Computed values

| Crystal | Space group | Case | Method | Remark | Result |
|---|---|---|---|---|---|
| amorphous InGaZnO4 of low density (4.75 g/cm³) | - | O atom (neighbours Ga at 1.85 Å (which has 4 O), Zn at 1.91 Å (3 O), Ga at 1.92 Å (3 O); 3.1 Å from the defect) at an O vacancy (charge +1; the missing O was bonded to 1 Ga and 2 Zn; nearest metals Ga at 1.8 Å, Zn at 2.6 Å, Zn at 2.8 Å, In at 3.0 Å and Ga at 3.7 Å) | r2SCAN | not checked against measurements; a learned potential made the glass; this form is never the stable one in HSE06 | ¹⁷O isotropic hyperfine coupling constant -101 MHz; ¹⁷O hyperfine tensor eigenvalue closest to zero -87.0 MHz; ¹⁷O hyperfine tensor eigenvalue of second-largest magnitude -88.0 MHz; largest-magnitude principal component of the oxygen-17 hyperfine interaction -128 MHz |
| gaseous MnO(OH) | - | name: hydroxooxomanganese | ωB97X-D3(BJ) | - | Hirshfeld charge q(Mn) 0.61 e; Hirshfeld charge on the terminal O atom bonded to the central Mn -0.34 e; Hirshfeld charge of the hydroxo ligand -0.27 e; Hirshfeld spin population ρ_spin(Mn) 4.54; Hirshfeld spin density on the terminal O of the central Mn atom -0.67; spin population (Hirshfeld) of the hydroxido ligand 0.13 |
| gas-phase reaction Zr(NEtMe)(OMe)3 → ZrH(OMe)3 + MeN=CHMe | - | - | r²SCAN-D4//PBE0-D3(BJ) | not checked against measurements | enthalpy of reaction at 298 K 173.4 kJ mol⁻¹ |
| W(110) (clean surface) | - | triethylaluminium adsorbed on a full inhibitor layer of aniline (bound by aniline → C6H6N* + ½ H2; 2.0 per nm²), less one molecule per cell,, supercell area of 1.48 nm² | optB88-vdW//r²SCAN+rVV10 | not checked against measurements | adsorption energy for molecular (undissociated) adsorption, negative if favourable -2.14 eV |
| HfO₂ (hafnium oxide) | Pca2₁ | Sr at the Hf position, energetically preferred configuration in each charge state | DD-r²SCAN | not checked against measurements | defect relaxation volume for q = 0 14.3 Å³; strain derivative of the formation energy in charge state 0 under tensile biaxial strain in the (001) plane -210 meV/%; formation energy change per unit tensile strain under [100] uniaxial stress, defect charge 0 -85 meV/% |
| Si(100)-(2×1), with one Cl on each dimer atom | - | BCl3 adsorbed, 1.18 nm² cell, gas at 10 Pa | transition-state theory on r²SCAN+rVV10 | not checked against measurements | log10(equilibrium coverage) of the molecularly adsorbed species at 250 °C, as a fraction of sites and with reactions neglected -9.6 |
| H2 adsorbed on bare Pt(111) | - | coverage 0.94 per nm², intact | vdW-DF2 | the same calculation in r2SCAN+rVV10 missed its lab check; at best metastable, as a reacted form is lower in r2SCAN+rVV10 | E_ads (negative for stable adsorption) -0.06 eV |
| monoclinic zirconia | - | H in an interstitial position complexed with C at the O position, charge 0, spin 1/2, on the O site with 3 Zr at a mean 2.09 Å, about C1 symmetry, nucleus: O with 4 Zr at 2.14 to 2.27 Å, 2.63 Å from the atom with the most spin | r²SCAN on HSE06 geometries | this charge is never the stable one | ¹⁷O quadrupole coupling constant -0.75 MHz; atomic spin population (Voronoi partitioning) 0.026 electrons |